Task: estimate the DFT (LDA) result for trigonal MnTiSb2 [#164].
Answer: electronic density of states near the Fermi level (within about 0.2 eV) 0.859 states/eV per atom, average Fermi velocity 3.012 10⁵ m/s, spin polarization around the Fermi energy 5.88 % and highest spin moment of any atom 3.067 Bohr magnetons